First-principles data

According to r²SCAN+rVV10, SnSrCs₂Br₆ in P4/mmm has an electric field gradient Vzz at Cs of 0.029 ×10²¹ V/m², a cesium electric field gradient (EFG) asymmetry parameter of 0.00, a size of the Cs NMR quadrupolar coupling CQ of 0.0024 MHz, a highest Cs NQR frequency of 0.0005 MHz, an electric field gradient Vzz at Sr of 1.90 ×10²¹ V/m² and a strontium electric field gradient (EFG) asymmetry parameter of 0.00.
According to r2SCAN, Ti₂CoSe₄ in C2/m has a N(EF) of 0.46 per eV per atom.
According to r²SCAN+U+rVV10, PdCu₂Tl₃Br₈ in P3̄m1 has a V/N of 29 Å3/atom.
According to r²SCAN+rVV10, C₈H₆N₆NiZn in C2/c has an average QTAIM atomic volume of Zn of 10.7 Å3, an average QTAIM atomic volume of Ni of 11.1 Å3, an average QTAIM atomic volume of C of 10.7 Å3, an average QTAIM atomic volume of N of 21.0 Å3 and an average QTAIM atomic volume of H of 6.9 Å3.
According to r2SCAN, GaZn₃Pt₆ in P2₁/m has a gallium 4p occupation number per atom of 2.2 and an EF-referenced center of mass of the occupied Ga 4p partial DOS of -4.83 eV.
At the r2SCAN level, Ni₃Ge in Pmmn shows an electric field gradient Vzz at Ge of 0.69 ×10²¹ V/m², a germanium electric field gradient (EFG) asymmetry parameter of 0.15, a size of the Ge NMR quadrupolar coupling CQ of 3.27 MHz and a highest Ge NQR frequency of 0.543 MHz.
At the r²SCAN+rVV10 level, BiLa₃PO in P2₁/m shows an electric field gradient Vzz at O of 0.40 ×10²¹ V/m², an oxygen electric field gradient (EFG) asymmetry parameter of 0.27, a size of the O NMR quadrupolar coupling CQ of 0.250 MHz and a highest O NQR frequency of 0.074 MHz.
At the r2SCAN level, CsAs₄F₁₃ in I4̄ shows an electric field gradient Vzz at Cs of -7.17 ×10²¹ V/m², a cesium electric field gradient (EFG) asymmetry parameter of 0.00, a size of the Cs NMR quadrupolar coupling CQ of 0.595 MHz, a highest Cs NQR frequency of 0.127 MHz, an electric field gradient Vzz at As of -27.0 ×10²¹ V/m² and an arsenic electric field gradient (EFG) asymmetry parameter of 0.09.
According to r2SCAN, Eu3Rh8B6 in Fmmm has a ΔHf of -0.7 eV per atom.
According to r²SCAN+rVV10, the 119Sn Mössbauer spectrum of Ag4Sn2Se5 in R-3m has an isomeric shift of Sn referred to CaSnO₃ or SnO₂ of 3.47 mm/s, a Mössbauer quadrupole splitting of tin of -0.05 mm/s, an electric field gradient Vzz at Sn of 0.66 ×10²¹ V/m² and a tin electric field gradient (EFG) asymmetry parameter of 0.00.
At the HSE06 level, SrB₂S₄ in Cc shows a calculated band gap of 3.7 eV.
According to r²SCAN+U, VZnP₂O₇ in P1̄ has a μ_V of 2.21 μB.
According to r2SCAN, Cu₄PtSi in C2/m has a Re(ε) at 633 nm of -10 and an imaginary permittivity ε″ at 633 nm of 12.
According to r2SCAN, Cu₆Pd₁₂Nb in R3̄ has an average partial charge on niobium by Bader partitioning of 1.58 e, an average partial charge on palladium by Bader partitioning of -0.25 e and an average partial charge on copper by Bader partitioning of 0.24 e.
According to r2SCAN, ScBi₂AgS₅ in Cmc2₁ has a V/N of 24 Å3/atom.
At the r2SCAN level, PaNa₃F₇ in Cm shows a magnetization of 0.069 T.
At the HSE06 level, C₁₂H₂₄Br₂N₆S₃Zn in R3 shows a calculated smallest valence-to-conduction band separation at the same k-point of 5.32 eV and a calculated SOC-corrected band gap of 5.30 eV.
At the r2SCAN level, AuAgBa₂ in Pmc2₁ shows an average QTAIM atomic volume of Ba of 32.1 Å3, an average QTAIM atomic volume of Ag of 35.8 Å3 and an average QTAIM atomic volume of Au of 38.8 Å3.
At the r2SCAN level, AlIn₂Sr₃ in Pnma shows a worst-axis ρ0λ of 122 ×10⁻¹⁶ Ω m².
At the r2SCAN level, Zn₂CuMgBa₂ in Ibam shows a ΔHf of -0.1 eV per atom.
At the r2SCAN level, Co₂VB₄ in Immm (remark: metallic, and in good metals electrons carry most of the heat) shows a ratio of bulk to shear moduli (K/G) of 1.46, a longitudinal acoustic velocity of 9.52 km s⁻¹, a transverse sound velocity of 5.69 km s⁻¹, a mean acoustic wave velocity of 6.30 km s⁻¹, a ΘD of 951 K and a κL,min of 3.0 W/m-K.
At the r2SCAN level, Ca5Sn2N6 in C2/m shows a me* at 4° from [101] of 0.28 m0, an electron effective mass along the b axis of 0.31 m0 and an electron effective mass in a direction tilted 21 degrees from the a axis of 0.38 m0.
According to r²SCAN+rVV10 shifted to the HSE06 gap, ordered In₀.₅Al₀.₅S in C2/m has a calculated blueshift of the absorption onset from the bandgap of 0.14 eV, an absorption threshold for vertical transitions at α = 10 μm⁻¹ of 2.81 eV, an absorption coefficient at 589 nm from direct transitions of 0.00 per μm and an ideal solar cell efficiency for a 0.5 μm thick absorber with direct absorption only of 16.8 %.
At the r2SCAN level, LiAgS in Fddd shows a splitting of the top two valence bands of 0.35 eV.